Computed values

gaseous Ni(CH2CHCH2)Cp, 10 Pa diluted in 100 Pa N2
functional: unimolecular rate theory on CCSD(T)//PBE0-D3(BJ)
remark: the same calculation in ωB97M-V missed its lab check on main-group rates; the fastest channel needs a change of spin, so may be far slower; a large T1 diagnostic
upper-limit log10 k_tot (k_tot in s⁻¹), single-step unimolecular dissociation, all channels, 100 °C: -23.6
upper-limit log10 k_tot (k_tot in s⁻¹), single-step unimolecular dissociation, all channels, 200 °C: -14.3
upper-limit log10 k_tot (k_tot in s⁻¹), single-step unimolecular dissociation, all channels, 300 °C: -8.2
upper-limit log10 k_tot (k_tot in s⁻¹), single-step unimolecular dissociation, all channels, 400 °C: -4.0
lower-limit temperature for total one-step unimolecular decomposition at 0.01 s⁻¹: 460 °C